First-principles data

Within r2SCAN+rVV10, the reaction O-H* + AlMe3 → O-AlMe2* + CH4 (first ligand exchange) on GaN(0001) surface with OH on three out of every four top Ga atoms and H2O on the fourth (lateral cell area of 1.05 nm²) (remark: not checked against measurements; the polar slab has an unscreened field) is found to have an E(separated products) − E(separated reactants) of -2.88 eV, a reaction energy ΔE, separated reactants → separated products, at the most favorable site found of -3.00 eV, an energy change from separated reactants to products still adsorbed on the surface of -3.07 eV and a desorption energy of the gaseous product of 0.19 eV.
Within optB88-vdW//rev-vdW-DF2, the reaction Al(N(CH3)2)Br2* → Al(N(CH3)2)Br* + Br* on Al-terminated D023-ZrAl3(110) (remark: this method puts whole depositions too far uphill) is found to have an energy change of the surface reaction, each species adsorbed on its own of -0.06 eV.
Within RPBE//rev-vdW-DF2, the surface dissociation step CCOH* + * → CCO* + H* on Al/Ru-terminated RuAl(110) (remark: not checked against measurements) is found to have an energy change of the surface reaction, each species adsorbed on its own of -0.78 eV.
Within rev-vdW-DF2, the reaction CC(O)CCHO* → CC(O)CCO* + H* on Ir(100) (remark: not checked against measurements) is found to have an energy change of the surface reaction, each species adsorbed on its own of 0.15 eV.
Ta(CH3O)2(NH2)* decomposition to Ta(CH3O)(NH2)* and CH3O* over the N-terminated (10-11) facet of epsilon-TaN was studied in RPBE//rev-vdW-DF2 (remark: this method puts whole depositions too far uphill), where its energy change of the surface reaction, each species adsorbed on its own equals -0.42 eV.
Within r2SCAN+rVV10, the reaction P-O + H2S → P-SH + H-O of one molecule with one P-O bond in Si32P4O74 supercell representing PSG with Si/P = 8 (single representative site, bond length 1.56 Å, bond angle 153° at the leaving O, nearest neighbors 4 O for the attacked P and 1 P and 1 Si for the leaving O) (remark: this method missed its lab check on reaction energies; the glass is a bond-switching model) is found to have an overall reaction energy from the free gas molecule and guest-free glass to the product (negative if downhill) of 0.75 eV.
Within RPBE//rev-vdW-DF2, CHC(a) → C2(a) + H(a) on the Ru(10-15) surface with a preadsorbed oxygen density of 8.9 atoms/nm² (lateral cell area: 1.35 nm²) (remark: not checked against measurements; the layer rearranges into a higher form than its reference, and a lower one may exist; the search may have missed a lower arrangement of the layer) is found to have an energy change of the surface reaction, each species adsorbed on its own of 0.69 eV.
The reaction O-AlMe(OiPr)* + H2O → O-AlMe(OH)* + iPrOH (co-reactant's ligand exchange; following O-H* + AlMe2(OiPr) → O-AlMe(OiPr)* + CH4; the grafted Al is bonded to one O and one OH of the surface) on α-cristobalite SiO2(101) with 4.9 single silanols per nm² (1.63 nm² cell) was studied in rev-vdW-DF2//r2SCAN+rVV10 (remark: not checked against measurements), where its net energy change from isolated reactants to isolated products equals 0.55 eV, its ΔE_rxn (separated reactants → separated products, best site found) equals 0.16 eV, its relative energy of the adsorbed product state before desorption (separated reactants = 0) equals -0.72 eV and its desorption energy of the gas-phase product equals 1.27 eV.
Within r2SCAN on r2SCAN+rVV10 geometries, the reaction Zr-O + HBr → Zr-Br + H-O of one molecule with one Zr-O bond in ZrO2 in the amorphous state (at a typical 2.18 Å bond making Zr–O–Zr angles of 102° and 103°, target Zr bonded to 7 O, leaving O to 3 Zr) (remark: the same calculation in r2SCAN+rVV10 missed its lab check on reaction energies; a learned potential made the glass; other bonds change too; the search is unsure in glasses with a metal; the attacked bond doesn't fully break) is found to have an overall reaction energy from the free gas molecule and guest-free glass to the product (negative if downhill) of 2.08 eV.
Within rev-vdW-DF2//r2SCAN+rVV10, the reaction CoCp(CO)2 → Co(C5H5)(CO)* + CO* (dissociative adsorption) on clean TiN(100) (lateral cell area of 1.16 nm²) (remark: not checked against measurements) is found to have a ΔE_rxn from the separated reactants to the product of -0.69 eV.
the reaction H2O* → OH* + H* on Mo(110) precovered with 3.6 PF3 per nm² (1.12 nm² cell) was studied in rev-vdW-DF2 (remark: not checked against measurements), where its energy change of the surface reaction, each species adsorbed on its own equals -1.23 eV.
the reaction SiHI* → SiI* + H* on Si-terminated HfSi(210) (axes b < c < a) was studied in RPBE//rev-vdW-DF2 (remark: not checked against measurements), where its energy change of the surface reaction, each species adsorbed on its own equals 0.24 eV.
Within r2SCAN+rVV10, the etch step (*Ge)GeCl3 → *GeCl + GeCl2(g) (GeCl2 leaving; once the site has reacted with 2 HCl) on Si0.5Ge0.5(100)-(2×1), with one Cl on each dimer atom (at the Ge that starts bonded to Cl at 2.15, Cl at 2.15, Cl at 2.16 and Ge at 2.49 Å, whose 2.15 Å bond breaks, whose 2.49 Å bond breaks, 1.22 nm² cell) (remark: this method missed its lab check on desorption; includes the strain of a crowded layer; may include the relief of strain in an etched pit; one random arrangement of the alloy) is found to have a reaction energy to separated products of 0.59 eV and a desorption energy of the gas-phase product of 0.43 eV.
Within optB88-vdW//rev-vdW-DF2, the surface dissociation step CH2CH* + * → CH2C* + H* on Si/Ti-terminated Ti5Si3(0001) (remark: not checked against measurements; the program warned about an electronic state; an adsorbed atom has sunk below the surface) is found to have an energy change of the surface reaction, each species adsorbed on its own of -0.91 eV.
splitting of chemisorbed CH2CHCH2 into adsorbed CH2CHCH and a hydrogen adatom on Al-terminated Ni2Al3(10-11) was studied in RPBE//rev-vdW-DF2 (remark: not checked against measurements), where its energy change of the surface reaction, each species adsorbed on its own equals 0.14 eV.
The reaction CH3* + H* → CH4(g) (recombinative desorption) at the two atoms of the upper terrace's last dimer (Si-CH3 and Si-H) on otherwise H-passivated Si(001)-2×1 surface with rebonded SB steps (lateral cell area of 4.73 nm²) was studied in RPBE//r2SCAN+rVV10 (remark: not checked against measurements; a bare dimer is flat rather than buckled in some state), where its reaction energy to the separated products equals 1.43 eV, its energy of reaction to the adsorbed products (desorption not included) equals 1.52 eV and its desorption energy of the gaseous product equals -0.09 eV.
Within rev-vdW-DF2, the reaction Al(N(CH3)2)(Me-amd)* → Al(N(CH3)2)* + Me-amd* on Al/Cu-terminated η2-CuAl(001) (axes b < c < a) (Me-amd: N,N'-dimethylacetamidinate) (remark: this method puts whole depositions too far uphill) is found to have an energy change of the surface reaction, each species adsorbed on its own of -0.25 eV.
the reaction CuH* → Cu* + H* on Al/Cu-terminated θ-CuAl2(101) was studied in r2SCAN+rVV10//rev-vdW-DF2 (remark: this method puts whole depositions too far uphill), where its energy change of the surface reaction, each species adsorbed on its own equals -0.22 eV.
the reaction SiH3CH3* → SiH2CH3* + H* on Si-terminated TaSi2(10-12) precovered with 3.9 N(CH3)2 per nm² (lateral cell area: 1.53 nm²) was studied in r2SCAN+rVV10//rev-vdW-DF2 (remark: not checked against measurements; an adsorbed state may be short-lived; the surface itself rearranges), where its energy change of the surface reaction, each species adsorbed on its own equals -1.06 eV.
the reaction Ti(CH3)Cl3* + H* → TiCl3* + CH4* on Si/Ti-terminated C54-TiSi2(131) (axes a < b < c) was studied in r2SCAN+rVV10//rev-vdW-DF2 (remark: this method puts whole depositions too far uphill), where its energy change of the surface reaction, each species adsorbed on its own equals -1.38 eV.
Within RPBE//rev-vdW-DF2, the surface dissociation step CH2CHCHCH* + * → CHCHCHCH* + H* on Hf/N-terminated HfN(100) (remark: not checked against measurements) is found to have an energy change of the surface reaction, each species adsorbed on its own of 0.17 eV.
The reaction Hf-O + NH3 → Hf-NH2 + H-O of one molecule with one Hf-O bond in HfAl2O5 in the amorphous state (for one 1.96 Å Hf–O bond selected for low product energy, attacked Hf coordinated by 6 O, leaving O by 2 Hf, Hf–O–Hf angle 139°) was studied in r2SCAN+rVV10 (remark: this method missed its lab check on reaction energies; a learned potential made the glass; other bonds change too; the search is unsure in glasses with a metal), where its overall reaction energy from the free gas molecule and guest-free glass to the product (negative if downhill) equals -0.54 eV.
The etch step *W + *I → WI(g) (the W is an adatom, and takes I from the terrace) on W(110) whose terrace holds 0.9 I atoms per nm² (A = 1.13 nm² per surface cell) was studied in rev-vdW-DF2//r2SCAN+rVV10 (remark: not checked against measurements), where its ΔE_rxn before desorption of the products equals 0.52 eV.
the formation of SiH2I* and I* from SiH2I2* on the Co/Si-terminated CoSi(100) slab with CH2CHCH2 preadsorbed at a surface density of 3.4 nm⁻² (lateral cell area: 1.17 nm²) was studied in r2SCAN+rVV10//rev-vdW-DF2 (remark: not checked against measurements; the layer rearranges into a higher form than its reference, and a lower one may exist; it may split as it lands; the slab's lower magnetic state isn't used), where its energy change of the surface reaction, each species adsorbed on its own equals -1.04 eV.